Calculated properties

When P substituting for Si in plane 3 (site 4, 4 Si neighbors) at the a-Ti₀.₅₀Si₀.₅₀/Si interface, sample 14 is calculated with PET-MAD (a learned potential, unrelaxed), the dopant segregation energy referenced to the bulk is -0.254 eV.

When In substituting for Si in plane 3 (site 3, 4 Si neighbors) at the a-Ti₀.₅₀Si₀.₅₀/Si interface, sample 7 is calculated with HSE06 + spin-orbit coupling, the dopant segregation energy referenced to the bulk is -1.29 eV and the ΦBn shift is 0.317 eV.